According to DFT-PBEsol, the band of the O-H stretch of hydrogen-bonded OH bonded to Mo (one mode per cell) at the reacting site after the step O-MoCl3(OH)* + H2O → O-MoCl2(OH)2* + HCl (earlier: MoCl5 binds at O-H and loses Cl as HCl, then H2O replaces the grafted group's Cl with OH, releasing HCl) on α-cristobalite SiO2(101) with 4.9 single silanols per nm² (1.6 nm² cell) (remark: not checked against measurements; the product may have lower forms) has an absolute IR intensity A per cell (E-field perpendicular to the surface) of 200 km/mol.

According to DFT-PBEsol, the band of the C-H stretch of CH2 bonded to C and N (the highest in wavenumber of 4 such; one mode per cell) at the reacting site after the step Si-H* + Hf(NEt2)4 → Si-Hf(NEt2)3* + HNEt2 on H–Si(100)(2×1) with one Si–H bond per dimer atom (in-plane cell area of 1.2 nm²) (remark: not checked against measurements; the product may have lower forms) has an absolute IR intensity A per cell (E-field perpendicular to the surface) of 2.2 km/mol.

At the rev-vdW-DF2 level, the band of the O-H stretch of OH bonded to Ga (one mode per cell) at the reacting site after the step O-H* + O-ZnEt* → (O)2Zn* + C2H6 (earlier: ZnEt2 binds at O-H and loses Et as C2H6) on a-InGaZnO4 (6.9 OH/nm²) (in-plane cell area of 1.2 nm²) (remark: not checked against measurements; one small patch, and a learned potential made the glass; the product may have lower forms) shows an absolute IR intensity A per cell (E-field perpendicular to the surface) of 2.3 km/mol.